Calculations on Ge<sub>Ga</sub>-Mg<sub>Ga</sub> in wurtzite GaN (net charge 0 e) with DFT-r2SCAN (remark: such values missed their lab check, which had only other elements) yield an initial-state chemical shift of the gallium 2p binding energy for one atom 2.7 Å from the centre of the defect, referenced to the perfect lattice of 0.05 eV, an initial-state Ga 2p BE shift vs. pristine bulk (one atom at 2.8 Å from the defect center, lower-valued of 2 distinct environments there) of 0.00 eV, an initial-state ΔE<sub>B</sub>(Ga 2p) w.r.t. perfect crystal (one atom at r = 2.8 Å from defect center, higher-valued of 2 site types at this r) of 0.06 eV, an initial-state chemical shift of the gallium 2p binding energy for one atom 3.5 Å from the centre of the defect, referenced to the perfect lattice of -0.18 eV, a mean Ga 2p BE shift vs. defect-free bulk in the initial-state approximation (2 atoms 4.2 Å from the defect centre, lower-valued of 2 groups at this distance) of -0.21 eV and an initial-state ΔE<sub>B</sub>(Ga 2p) w.r.t. perfect crystal (one atom at r = 4.2 Å from defect center, higher-valued of 2 site types at this r) of 0.22 eV.